Calculated properties

Nb2SiTe4 (P21/c), I on Te's site, site 4e at 0.12 0.73 0.88, in the growth that favours it most by r²SCAN+rVV10 with HSE06 band edges -> formation energy (EF = Eg/2) 1.52 eV
α-Al2O3, interstitial oxygen, under the most favorable growth conditions for the defect by r²SCAN with HSE06 band edges (remark: further charges may be stable) -> formation energy (EF = Eg/2) 5.12 eV
Li2In2SiSe6 (#9), phosphorus substituting for silicon, under the most favorable growth conditions for the defect by r²SCAN+rVV10 with HSE06 band edges (remark: further charges may be stable) -> formation energy (EF = Eg/2) 0.41 eV
Cd3Te2Se (#9), lithium substituting for cadmium, 4a site, fractional coordinates 0, 0.08, 0, growth limit where the defect forms most readily by r²SCAN+rVV10 with HSE06 band edges -> formation energy (EF = Eg/2) 0.37 eV
Rb2Ag4S3 (C2/m), P on S's site, site 4i at 0.03 0 0.77, in the growth that favours it most by r²SCAN with HSE06 band edges -> formation energy (EF = Eg/2) 2.50 eV
BaAl4S7 (#31), potassium substituting for barium, under the most favorable growth conditions for the defect by r²SCAN with HSE06 band edges -> formation energy (EF = Eg/2) -0.37 eV
Mg2HgTe3 (#9), lithium substituting for mercury, under the most favorable growth conditions for the defect by r²SCAN+rVV10 with HSE06 band edges -> formation energy (EF = Eg/2) 0.24 eV
Ti2O(PO4)2 (#2), silicon substituting for titanium, most favourable growth environment for this defect, position 2i, (x, y, z) = (0.14, 0.38, 0.31) by r²SCAN with HSE06 band edges -> formation energy (EF = Eg/2) 0.33 eV
MgZnTeSe (#160), tellurium-on-selenium antisite defect, under the most favorable growth conditions for the defect by r²SCAN+rVV10 with HSE06 band edges (remark: Its formation energy is below zero at every Fermi level, so either the crystal takes up this defect in bulk, or a competing phase that would limit it isn't listed) -> formation energy (EF = Eg/2) -0.11 eV
Cd3SeS2 (#43), sulfur vacancy, 8a site, fractional coordinates 0, 0, 0.13, growth limit where the defect forms most readily by r²SCAN+rVV10 with HSE06 band edges (remark: further charges may be stable) -> formation energy (EF = Eg/2) 1.22 eV
3C-SiC (#216), platinum interstitial, under the most favorable growth conditions for the defect by r²SCAN with HSE06 band edges (remark: further charges may be stable) -> formation energy (EF = Eg/2) 9.37 eV
LaZn3As3 (#62), arsenic-on-zinc antisite defect, 4c site (0.05, 0.25, 0.77), most favorable growth conditions for this defect by r²SCAN with HSE06 band edges (remark: further charges may be stable) -> formation energy (EF = Eg/2) 1.51 eV
AgHg2AlS4 (#121), aluminum vacancy, under the most favorable growth conditions for the defect by r²SCAN with HSE06 band edges (remark: further charges may be stable) -> formation energy (EF = Eg/2) 1.72 eV
RbSb2Po4 (#2), polonium vacancy, most favourable growth environment for this defect, position 2i, (x, y, z) = (0.38, 0.62, 0.1) by r²SCAN+rVV10 with HSE06 band edges (remark: further charges may be stable; From another starting structure this defect rearranged the whole cell, so a lower form exists, its energies are upper limits, and its levels may be wrong) -> formation energy (EF = Eg/2) 0.68 eV
stannite Ag2CdGeSe4, antimony substituting for germanium, under the most favorable growth conditions for the defect by r²SCAN+rVV10 with HSE06 band edges -> formation energy (EF = Eg/2) 0.71 eV
LaAg3P2S8 (C2/c), S vacancy, site 8f at 0.13 0.05 0.02, in the growth that favours it most by r²SCAN with HSE06 band edges (remark: further charges may be stable) -> formation energy (EF = Eg/2) 0.82 eV